When Hf5Zr3Ti intermetallic (P-62m) is calculated with isotropic Eliashberg theory in PBEsol, with spin-orbit coupling, the superconducting temperature by isotropic Eliashberg theory, with spin-orbit coupling is 0.8 K.
We ran isotropic Eliashberg theory in PBEsol, with spin-orbit coupling on HfZr2TiReOs3 (P4mm) and found that its superconducting temperature by isotropic Eliashberg theory, with spin-orbit coupling is 0.3 K.